Simulation summary

PBEsol run on Sc3Se2S2 (C2/m, No. 12), (001)-oriented surface finished: work function = 4.4 eV
r2SCAN+rVV10 run on Hf5NiSb3 (P63/mcm, No. 193), (0001)-oriented surface, spin polarization neglected finished: work function = 3.5 eV
r2SCAN run on MnNiAs (Pnma), (111) surface finished: work function = 4.5 eV
r2SCAN run on Pr3SnN (Pm-3m), (110) surface finished: work function = 2.3 eV